First-principles data

| formula | symmetry | method | result |
|---|---|---|---|
| monoclinic Ca2Mg2Zn | No. 15 | DFT-r2SCAN | average QTAIM charge of Ca 1.26 e; average QTAIM charge of Mg 0.08 e; average QTAIM charge of Zn -2.68 e |
| orthorhombic NiRh4Ga3 | No. 47 | DFT-r2SCAN | absorptive part of the interband relative permittivity at 0.5 eV 38; absorptive part of the interband relative permittivity at 0.75 eV 37; absorptive part of the interband relative permittivity at 1 eV 29; absorptive part of the interband relative permittivity at 1.25 eV 30; absorptive part of the interband relative permittivity at 1.5 eV 28; absorptive part of the interband relative permittivity at 2 eV 25 |
| RbKCoO3 | P21/m | r²SCAN+U | average electron effective mass 2.80 m_e |
| monoclinic C10H8I2N2Zn | No. 15 | r²SCAN+rVV10 | m*h,b 5.1 m_e; hole effective mass at 16 degrees from the crystallographic a direction 15 m_e; hole effective mass mh* at 16° from the (001) normal 22 m_e |
| tetragonal AgCd2AlO4 | No. 121 | r²SCAN with spin–orbit coupling | spin splitting of the valence band 15 meV; conduction-band spin splitting 0.00 meV |
| K3Zn2Cl2F5 | I4/mmm | DFT-HSE06 | theoretical direct gap Eg^dir 6.04 eV; theoretical band-gap energy (incl. SOC) 6.03 eV |
| monoclinic LiSH·H2O | No. 12 | r²SCAN+rVV10 | mean atomic volume 11 Å3/atom |
| Hf2Mn3Ru | P63/mmc | DFT-r2SCAN | theoretical band gap 0.0 eV |